Simulation summary

Formula & Space group & System & Method & Remark & Result \\
\hline
aluminum (Al) & #225 & free-standing (111) nanofilm (thickness 5.07 nm), at 300 K, for charge transport in the [1-21] direction in a slab of 22 atomic planes & r²SCAN & not checked against measurements & width-normalized ballistic conductance at ΔE$_{F}$ = -0.2 eV 74.3 G₀/nm; width-normalized ballistic conductance at ΔE$_{F}$ = -0.1 eV 74.2 G₀/nm; width-normalized ballistic conductance at ΔE$_{F}$ = +0.1 eV 76.8 G₀/nm; width-normalized ballistic conductance at ΔE$_{F}$ = +0.2 eV 79.7 G₀/nm \\
titanium nitride (TiN) & #225 & free-standing (110) nanofilm (thickness 0.45 nm), at 300 K, for charge transport in the [1-10] direction in a slab of 3 atomic planes & r²SCAN & not checked against measurements & ballistic electrical conductance per unit transverse length 5.42 G₀/nm; ballistic conductance per unit cross-sectional area 0.934 ×10¹⁵ S/m²; ballistic conductance per unit area relative to bulk 0.744; fraction of bulk conductivity at the same constant scattering time 0.469 \\
MoP & P-6m2 & free-standing 1.13 nm thick (11-20) film, 7 atomic layers, 300 K, current along [1-100] & r²SCAN & not checked against measurements; magnetic here, unlike the bulk, perhaps spuriously; functionals differ widely on its moments & width-normalized ballistic conductance at ΔE$_{F}$ = -0.2 eV 5.09 G₀/nm; width-normalized ballistic conductance at ΔE$_{F}$ = -0.1 eV 4.75 G₀/nm; width-normalized ballistic conductance at ΔE$_{F}$ = +0.1 eV 4.54 G₀/nm; width-normalized ballistic conductance at ΔE$_{F}$ = +0.2 eV 4.56 G₀/nm \\
copper dialuminide (CuAl$_{2}$) & #140 & free-standing (110) nanofilm (thickness 0.99 nm), 9-layer slab, Al-terminated on both sides, outermost Al–Al interlayer spacing 1.35 Å before relaxation, ordered N adlayer on the top surface at 4.9 atoms/nm², transport along [1-1-1] at 300 K & RPBE on rescaled r²SCAN geometries & not checked against measurements & width-normalized ballistic conductance at ΔE$_{F}$ = -0.2 eV 6.96 G₀/nm; width-normalized ballistic conductance at ΔE$_{F}$ = -0.1 eV 6.63 G₀/nm; width-normalized ballistic conductance at ΔE$_{F}$ = +0.1 eV 7.63 G₀/nm; width-normalized ballistic conductance at ΔE$_{F}$ = +0.2 eV 7.74 G₀/nm \\
copper (Cu) & #225 & free-standing (111) nanofilm (thickness 0.41 nm), at 300 K, for charge transport in the [10-1] direction in a slab of 2 atomic planes & r²SCAN & not checked against measurements & ballistic electrical conductance per unit transverse length 6.95 G₀/nm; ballistic conductance per unit cross-sectional area 1.30 ×10¹⁵ S/m²; ballistic conductance per unit area relative to bulk 1.11; fraction of bulk conductivity at the same constant scattering time 1.08 \\
Ru & P63/mmc & free-standing 0.64 nm thick (0001) film, 3 atomic layers, with 7.9 F atoms/nm² adsorbed in an ordered layer on the top face, 300 K, current along [11-20] & PBEsol on rescaled r²SCAN geometries & not checked against measurements & ballistic electrical conductance per unit transverse length 11.8 G₀/nm; ballistic conductance per unit cross-sectional area 1.43 ×10¹⁵ S/m²; ballistic conductance per unit area relative to bulk 0.975; fraction of bulk conductivity at the same constant scattering time 0.831; ballistic conductance relative to the clean film along the same crystal direction 0.866 \\
nickel monoaluminide (NiAl) & #221 & free-standing (110) nanofilm (thickness 1.82 nm), 9 atomic layers thick, top surface covered by an ordered oxygen overlayer at 8.6 atoms nm⁻², T = 300 K, current ∥ [001] & PBEsol on rescaled r²SCAN geometries & not checked against measurements & width-normalized ballistic conductance at ΔE$_{F}$ = -0.2 eV 18.6 G₀/nm; width-normalized ballistic conductance at ΔE$_{F}$ = -0.1 eV 20.0 G₀/nm; width-normalized ballistic conductance at ΔE$_{F}$ = +0.1 eV 19.1 G₀/nm; width-normalized ballistic conductance at ΔE$_{F}$ = +0.2 eV 18.7 G₀/nm \\
niobium disilicide (NbSi$_{2}$) & #180 & free-standing (10-10) nanofilm (thickness 0.37 nm), 5-layer slab, Si-terminated on both sides, outermost Si–Si interlayer spacing 0.66 Å before relaxation, transport along [0001] at 300 K & r²SCAN & not checked against measurements & width-normalized ballistic conductance at ΔE$_{F}$ = -0.2 eV 1.87 G₀/nm; width-normalized ballistic conductance at ΔE$_{F}$ = -0.1 eV 1.54 G₀/nm; width-normalized ballistic conductance at ΔE$_{F}$ = +0.1 eV 2.29 G₀/nm; width-normalized ballistic conductance at ΔE$_{F}$ = +0.2 eV 2.76 G₀/nm \\
titanium disilicide (TiSi$_{2}$) & #70 & free-standing (001) nanofilm (thickness 1.07 nm), axes chosen so that a < b < c, 5-atomic-layer slab, ordered nitrogen overlayer on the upper surface, coverage 5.1 atoms nm⁻², 300 K, current in the [100] direction & PBEsol on rescaled r²SCAN geometries & not checked against measurements & ballistic electrical conductance per unit transverse length 5.64 G₀/nm; ballistic conductance per unit cross-sectional area 0.412 ×10¹⁵ S/m²; ballistic conductance per unit area relative to bulk 0.613; fraction of bulk conductivity at the same constant scattering time 0.347 \\
rhodium (Rh) & #225 & free-standing (110) nanofilm (thickness 1.21 nm), at 300 K, for charge transport in the [001] direction in a slab of 9 atomic planes & PBEsol on rescaled r²SCAN geometries & not checked against measurements; functionals differ widely on its moments & width-normalized ballistic conductance at ΔE$_{F}$ = -0.2 eV 20.1 G₀/nm; width-normalized ballistic conductance at ΔE$_{F}$ = -0.1 eV 23.0 G₀/nm; width-normalized ballistic conductance at ΔE$_{F}$ = +0.1 eV 25.2 G₀/nm; width-normalized ballistic conductance at ΔE$_{F}$ = +0.2 eV 26.2 G₀/nm \\
molybdenum (Mo) & #229 & free-standing (111) nanofilm (thickness 1.18 nm), at 300 K, for charge transport in the [1-21] direction in a slab of 13 atomic planes & PBEsol on rescaled r²SCAN geometries & not checked against measurements & width-normalized ballistic conductance at ΔE$_{F}$ = -0.2 eV 10.2 G₀/nm; width-normalized ballistic conductance at ΔE$_{F}$ = -0.1 eV 9.46 G₀/nm; width-normalized ballistic conductance at ΔE$_{F}$ = +0.1 eV 6.86 G₀/nm; width-normalized ballistic conductance at ΔE$_{F}$ = +0.2 eV 8.42 G₀/nm \\
ruthenium monosilicide (RuSi) & #221 & free-standing (100) nanofilm (thickness 0.44 nm), 3-atomic-layer slab, Si termination on both surfaces, 300 K, current ∥ [011] & PBEsol on rescaled r²SCAN geometries & not checked against measurements & width-normalized ballistic conductance at ΔE$_{F}$ = -0.2 eV 4.48 G₀/nm; width-normalized ballistic conductance at ΔE$_{F}$ = -0.1 eV 4.68 G₀/nm; width-normalized ballistic conductance at ΔE$_{F}$ = +0.1 eV 5.51 G₀/nm; width-normalized ballistic conductance at ΔE$_{F}$ = +0.2 eV 6.10 G₀/nm \\
ruthenium aluminide (RuAl) & #221 & free-standing (110) nanofilm (thickness 2.32 nm), at 300 K, for charge transport in the [1-10] direction in a slab of 11 atomic planes & PBEsol on rescaled r²SCAN geometries & not checked against measurements; functionals differ widely on its moments & width-normalized ballistic conductance at ΔE$_{F}$ = -0.2 eV 30.2 G₀/nm; width-normalized ballistic conductance at ΔE$_{F}$ = -0.1 eV 28.9 G₀/nm; width-normalized ballistic conductance at ΔE$_{F}$ = +0.1 eV 25.5 G₀/nm; width-normalized ballistic conductance at ΔE$_{F}$ = +0.2 eV 22.4 G₀/nm \\
cobalt aluminide (CoAl) & #221 & free-standing (111) nanofilm (thickness 3.02 nm), 37-atomic-layer slab, Al termination on both surfaces, 300 K, current ∥ [1-21] & r²SCAN on rescaled PBEsol geometries & not checked against measurements & ballistic electrical conductance per unit transverse length 14.2 G₀/nm; ballistic conductance per unit cross-sectional area 0.364 ×10¹⁵ S/m²; ballistic conductance per unit area relative to bulk 0.941; fraction of bulk conductivity at the same constant scattering time 0.699 \\
molybdenum disilicide (MoSi$_{2}$) & #139 & free-standing (110) nanofilm (thickness 0.45 nm), at 300 K, for charge transport in the [1-1-1] direction in a slab of 2 atomic planes & RPBE on rescaled r²SCAN geometries & not checked against measurements & ballistic electrical conductance per unit transverse length 4.38 G₀/nm; ballistic conductance per unit cross-sectional area 0.742 ×10¹⁵ S/m²; ballistic conductance per unit area relative to bulk 5.11; fraction of bulk conductivity at the same constant scattering time 3.24 \\
scandium trialuminide (Al$_{3}$Sc) & #221 & free-standing (111) nanofilm (thickness 0.71 nm), 3 atomic layers thick, top surface covered by an ordered hydrogen overlayer at 3.5 atoms nm⁻², T = 300 K, current ∥ [1-21] & PBEsol on rescaled r²SCAN geometries & not checked against measurements & width-normalized ballistic conductance at ΔE$_{F}$ = -0.2 eV 4.23 G₀/nm; width-normalized ballistic conductance at ΔE$_{F}$ = -0.1 eV 3.45 G₀/nm; width-normalized ballistic conductance at ΔE$_{F}$ = +0.1 eV 3.48 G₀/nm; width-normalized ballistic conductance at ΔE$_{F}$ = +0.2 eV 4.53 G₀/nm \\
PtAl & P213 & free-standing 1.46 nm thick (100) film, 12 atomic layers, both faces Al/Pt-terminated and cut 0.92 Å above the next Al/Pt layer, 300 K, current along the more conductive in-plane <100> axis & PBEsol + non-self-consistent spin-orbit coupling on rescaled r²SCAN geometries & not checked against measurements & width-normalized ballistic conductance at ΔE$_{F}$ = -0.2 eV 4.44 G₀/nm; width-normalized ballistic conductance at ΔE$_{F}$ = -0.1 eV 4.90 G₀/nm; width-normalized ballistic conductance at ΔE$_{F}$ = +0.1 eV 4.96 G₀/nm; width-normalized ballistic conductance at ΔE$_{F}$ = +0.2 eV 5.70 G₀/nm \\
tantalum nitride (TaN) & #187 & free-standing (10-10) nanofilm (thickness 1.78 nm), asymmetric slab of 14 atomic layers, Ta-terminated top surface, T = 300 K, transport along [1-210] & RPBE on rescaled r²SCAN geometries & not checked against measurements & width-normalized ballistic conductance at ΔE$_{F}$ = -0.2 eV 9.87 G₀/nm; width-normalized ballistic conductance at ΔE$_{F}$ = -0.1 eV 10.5 G₀/nm; width-normalized ballistic conductance at ΔE$_{F}$ = +0.1 eV 8.65 G₀/nm; width-normalized ballistic conductance at ΔE$_{F}$ = +0.2 eV 7.13 G₀/nm \\
tantalum phosphide (TaP) & #109 & free-standing (112) nanofilm (thickness 0.43 nm), asymmetric slab of 4 atomic layers, Ta-terminated top surface, T = 300 K, transport along [1-10] & PBEsol on rescaled r²SCAN geometries & not checked against measurements; very sensitive to the Fermi level & width-normalized ballistic conductance at ΔE$_{F}$ = -0.2 eV 2.91 G₀/nm; width-normalized ballistic conductance at ΔE$_{F}$ = -0.1 eV 1.41 G₀/nm; width-normalized ballistic conductance at ΔE$_{F}$ = +0.1 eV 1.05 G₀/nm; width-normalized ballistic conductance at ΔE$_{F}$ = +0.2 eV 1.92 G₀/nm \\
Co & Fm-3m & free-standing 0.73 nm thick (110) film, 6 atomic layers, 300 K, current along [001] & r²SCAN on rescaled PBEsol geometries & not checked against measurements & ballistic electrical conductance per unit transverse length 11.4 G₀/nm; ballistic conductance per unit cross-sectional area 1.18 ×10¹⁵ S/m²; ballistic conductance per unit area relative to bulk 0.940; fraction of bulk conductivity at the same constant scattering time 0.747; majority-spin ballistic conductance fraction G$_{maj}$/(G$_{maj}$ + G$_{min}$) 43 % \\
Au & Fm-3m & free-standing 0.48 nm thick (111) film, 2 atomic layers, 300 K, current along [1-21] & PBEsol + non-self-consistent spin-orbit coupling on rescaled r²SCAN geometries & not checked against measurements & ballistic electrical conductance per unit transverse length 5.73 G₀/nm; ballistic conductance per unit cross-sectional area 0.941 ×10¹⁵ S/m²; ballistic conductance per unit area relative to bulk 1.07; fraction of bulk conductivity at the same constant scattering time 1.05 \\
zirconium nitride (ZrN) & #225 & free-standing (111) nanofilm (thickness 1.19 nm), 9-atomic-layer slab, Zr termination on both surfaces, 300 K, current ∥ [10-1] & PBEsol on rescaled r²SCAN geometries & not checked against measurements & width-normalized ballistic conductance at ΔE$_{F}$ = -0.2 eV 12.1 G₀/nm; width-normalized ballistic conductance at ΔE$_{F}$ = -0.1 eV 11.5 G₀/nm; width-normalized ballistic conductance at ΔE$_{F}$ = +0.1 eV 10.1 G₀/nm; width-normalized ballistic conductance at ΔE$_{F}$ = +0.2 eV 10.4 G₀/nm \\
AlIr & #221 & free-standing (100) nanofilm (thickness 1.05 nm), 7-atomic-layer slab, Al termination on both surfaces, 300 K, current ∥ [010] & r²SCAN & not checked against measurements; magnetic here, unlike the bulk, perhaps spuriously & width-normalized ballistic conductance at ΔE$_{F}$ = -0.2 eV 5.90 G₀/nm; width-normalized ballistic conductance at ΔE$_{F}$ = -0.1 eV 5.80 G₀/nm; width-normalized ballistic conductance at ΔE$_{F}$ = +0.1 eV 6.81 G₀/nm; width-normalized ballistic conductance at ΔE$_{F}$ = +0.2 eV 7.73 G₀/nm \\
palladium silicide (Pd$_{2}$Si) & #189 & free-standing (0001) nanofilm (thickness 0.55 nm), film of 3 atomic layers at 300 K, two Pd/Si surface layers, each 1.75 Å from the adjacent Pd/Si layer as cleaved, current flow parallel to [11-20] & r²SCAN & not checked against measurements & ballistic electrical conductance per unit transverse length 5.30 G₀/nm; ballistic conductance per unit cross-sectional area 0.753 ×10¹⁵ S/m²; ballistic conductance per unit area relative to bulk 2.11; fraction of bulk conductivity at the same constant scattering time 1.28 \\
rhodium silicide (RhSi) & #198 & free-standing (111) nanofilm (thickness 0.54 nm), asymmetric slab of 8 atomic layers, Rh-terminated top surface cut 0.81 Å above the next Si layer, T = 300 K, transport along [10-1] & PBEsol on rescaled r²SCAN geometries & not checked against measurements & ballistic electrical conductance per unit transverse length 2.69 G₀/nm; ballistic conductance per unit cross-sectional area 0.386 ×10¹⁵ S/m²; ballistic conductance per unit area relative to bulk 3.84; fraction of bulk conductivity at the same constant scattering time 2.43 \\
dimolybdenum nitride (Mo$_{2}$N) & #141 & free-standing (101) nanofilm (thickness 0.75 nm), atomic layers: 12, termination: Mo on Mo/N (both surfaces), as-cut outer layer spacing: 0.94 Å, temperature: 300 K, current direction: [010] & PBEsol + non-self-consistent spin-orbit coupling on rescaled r²SCAN geometries & not checked against measurements & width-normalized ballistic conductance at ΔE$_{F}$ = -0.2 eV 5.32 G₀/nm; width-normalized ballistic conductance at ΔE$_{F}$ = -0.1 eV 5.03 G₀/nm; width-normalized ballistic conductance at ΔE$_{F}$ = +0.1 eV 4.00 G₀/nm; width-normalized ballistic conductance at ΔE$_{F}$ = +0.2 eV 3.63 G₀/nm \\
nickel monosilicide (NiSi) & #62 & free-standing (010) nanofilm (thickness 1.84 nm), 11 atomic layers thick, top surface covered by an ordered oxygen overlayer at 3.5 atoms nm⁻², T = 300 K, current ∥ [001] & PBEsol on rescaled r²SCAN geometries & not checked against measurements & ballistic electrical conductance per unit transverse length 8.09 G₀/nm; ballistic conductance per unit cross-sectional area 0.342 ×10¹⁵ S/m²; ballistic conductance per unit area relative to bulk 0.670; fraction of bulk conductivity at the same constant scattering time 0.375; ballistic conductance relative to the clean film along the same crystal direction 0.741 \\
niobium (Nb) & #229 & free-standing (100) nanofilm (thickness 0.5 nm), at 300 K, for charge transport in the [011] direction in a slab of 3 atomic planes & RPBE on rescaled r²SCAN geometries & not checked against measurements & ballistic electrical conductance per unit transverse length 7.50 G₀/nm; ballistic conductance per unit cross-sectional area 1.16 ×10¹⁵ S/m²; ballistic conductance per unit area relative to bulk 0.632; fraction of bulk conductivity at the same constant scattering time 0.566 \\
rhodium aluminide (RhAl) & #221 & free-standing (110) nanofilm (thickness 0.63 nm), 3 atomic layers thick, top surface covered by an ordered hydrogen overlayer at 8 atoms nm⁻², T = 300 K, current ∥ [1-10] & r²SCAN & not checked against measurements & width-normalized ballistic conductance at ΔE$_{F}$ = -0.2 eV 4.98 G₀/nm; width-normalized ballistic conductance at ΔE$_{F}$ = -0.1 eV 5.30 G₀/nm; width-normalized ballistic conductance at ΔE$_{F}$ = +0.1 eV 4.55 G₀/nm; width-normalized ballistic conductance at ΔE$_{F}$ = +0.2 eV 4.12 G₀/nm \\
Ir & Fm-3m & free-standing 1.09 nm thick (110) film, 8 atomic layers, with 9.5 O atoms/nm² adsorbed in an ordered layer on the top face, 300 K, current along [1-10] & RPBE on rescaled r²SCAN geometries & not checked against measurements & ballistic electrical conductance per unit transverse length 19.5 G₀/nm; ballistic conductance per unit cross-sectional area 1.38 ×10¹⁵ S/m²; ballistic conductance per unit area relative to bulk 0.691; fraction of bulk conductivity at the same constant scattering time 0.417 \\
cobalt disilicide (CoSi$_{2}$) & #225 & free-standing (111) nanofilm (thickness 1.74 nm), 17-layer slab, Si-terminated on both sides, outermost Si–Si interlayer spacing 1.53 Å before relaxation, transport along [10-1] at 300 K & RPBE on rescaled r²SCAN geometries & not checked against measurements & width-normalized ballistic conductance at ΔE$_{F}$ = -0.2 eV 17.8 G₀/nm; width-normalized ballistic conductance at ΔE$_{F}$ = -0.1 eV 16.3 G₀/nm; width-normalized ballistic conductance at ΔE$_{F}$ = +0.1 eV 15.5 G₀/nm; width-normalized ballistic conductance at ΔE$_{F}$ = +0.2 eV 14.8 G₀/nm \\
PtSi & Pnma & free-standing 1.19 nm thick (001) film, 16 atomic layers, both faces Si-terminated and cut 0.66 Å above the next Pt layer, 300 K, current along [010] & PBEsol + non-self-consistent spin-orbit coupling on rescaled r²SCAN geometries & not checked against measurements & ballistic electrical conductance per unit transverse length 7.12 G₀/nm; ballistic conductance per unit cross-sectional area 0.465 ×10¹⁵ S/m²; ballistic conductance per unit area relative to bulk 1.14; fraction of bulk conductivity at the same constant scattering time 0.996 \\